compound & space group & case & functional & surface formation energy [J m-2] \\
\hline
BeO$_4$Zn$_3$ & I$\bar{4}$2m, #121 & (110) facet & r2SCAN+rVV10 & 1.43 \\
PaZr2 & P-6m2 & (11-20) surface & r2SCAN+rVV10 & 1.94 \\